In the lab, bulk BN (cubic, F-43m) shows a band gap of 6.4 eV. PBEsol predicts that the (110) surface of BN (F-43m) (5.1 Å film) has a calculated energy gap of 2.48 eV.
Experiment gives bulk SiO2 (phase not stated) a band gap of 9.0 eV (300 K). HSE06@PBE predicts that the (001) facet of α-cristobalite silica (P4₁2₁2, no. 92) (7.1 Å film) has a calculated energy gap of 5.35 eV.
LDA gives InGaSe₂ (P6₃mc, no. 186) a calculated energy gap of 0.20 eV.
PBEsol+D3(BJ) predicts that the (110) facet of SrCaTe₂ (P4/mmm, no. 123) (19.4 Å film) has a calculated energy gap of 1.73 eV.
As measured, CaF2 (Fm-3m) has a band gap of 12.1 eV (bulk). HSE06 predicts that calcium fluoride (CaF₂) (Fm-3m, no. 225) has a calculated energy gap of 9.49 eV.
PBE predicts that a 2D slab of TaTiS₂Se₂ (C2/m, no. 12) (1 layer) has a calculated energy gap of 0.00 eV.
revTPSS predicts that SrPbSi₂O₆ (P4/mmm, no. 123) has a calculated energy gap of 1.91 eV.
r2SCAN predicts that the (001) facet of B1 lithium hydride (4.0 Å film) has a calculated energy gap of 2.77 eV.
vdW-DF-C09 predicts that Ti₂WNbSi₄ (Pmm2, no. 25) has a calculated energy gap of 0.00 eV.
PBEsol0 predicts that wolframite-type scandium tantalate has a calculated energy gap of 6.46 eV.
PBEsol predicts that YSc2InN4 (I-4m2) has a calculated energy gap of 0.67 eV.
LDA gives LiSrSb (Pnma, no. 62) a calculated energy gap of 0.51 eV.